Simulation summary

## rutile VO2 [P42/mnm], (101) surface, 11.9 Å film
DFT (r2SCAN) results
density of states within about 0.2 eV of the Fermi energy: 0.318 states/eV per atom
spin polarization ratio near the Fermi energy: 100 %
largest atomic spin magnetic moment: 1.212 μ_B

## Hf2Ni4ZnGa, thin film exposing the (10-10) face, thickness ~10 Å, Co replacing the outermost Ni atoms
DFT (r2SCAN) results
remark: doubtful
density of states within about 0.2 eV of the Fermi energy: 0.585 states/eV per atom

## trigonal HfNi2As2 [P-3m1, trigonal]
DFT-LDA results
density of states within about 0.2 eV of the Fermi energy: 0.585 states/eV per atom

## monoclinic Hf2PdSi2 [C2/m, monoclinic]
DFT (PBEsol) results
density of states within about 0.2 eV of the Fermi energy: 0.402 states/eV per atom